Simulation summary

compound, symmetry, functional, result, expt.
hexagonal CuSrGe, P63/mmc, r2SCAN+rVV10, net magnetic moment 0.00 μB/atom, -
cubic Rh4Mg3As, Im-3m, "r2SCAN, quasi-harmonic to first order", mean linear thermal expansion at 300 K by r2SCAN 13.3 10⁻⁶/K; mean linear thermal expansion from 300 to 1000 K by r2SCAN 14.1 10⁻⁶/K; mean Grüneisen parameter at 300 K by r2SCAN 2.27; thermal pressure coefficient at 300 K by r2SCAN 6.07 MPa/K, -
monoclinic V2OBr4, C2/m, r2SCAN+rVV10, net magnetic moment 0.00 μB/atom, -
orthorhombic AlGa2P3, Cmc21, the Wannier-Mott model (on r2SCAN's masses and permittivity), radius of the exciton by the Wannier-Mott model 34.8 Å; binding energy of the exciton by the Wannier-Mott model 0.024 eV, -
trigonal RbSO3Br, P-3m1, r²SCAN, density 2.30 g/cm³; energy above competing phases 55 meV/atom; cohesive energy 3.73 eV/atom, -
NaGa2AlF6, Fm-3m, HSE06, theoretical least direct gap 5.14 eV, -
orthorhombic LiC, Cmcm, r²SCAN, density 1.90 g/cm³; energy above competing phases 158 meV/atom; cohesive energy 4.53 eV/atom; states at Fermi level 0.17 per eV per atom, "LiC (orthorhombic, Immm): density = 1.3 g/cm³"
CrVO4-type TiPO4, -, "an independent-particle absorption spectrum (r2SCAN+rVV10, shifted to HSE06's gap)", electronic permittivity by independent particles 3.36; long-wave birefringence by independent particles 0.115; long-wave refractive index by independent particles 1.83; Abbe number 28.5; theoretical height of the onset of absorption above the band gap 0.17 eV, -
tetragonal La2BaS4, I-42d, HSE06, theoretical band gap 3.01 eV, -
hexagonal RhGaO3, P63/mmc, r²SCAN, electronic permittivity by r2SCAN 6.23, -
tetragonal Cu2ThSi2, I4/mmm, GGA-PBEsol, volume 16.2 Å³/atom, -
cubic Fe2Th, Fd-3m, "phonons alone in PBEsol, with the spins held in order, at 300 K", phonon-limited resistivity at 300 K 54.19 μΩ cm; phonon-limited mean free path of electrons at 300 K 3.9 nm, -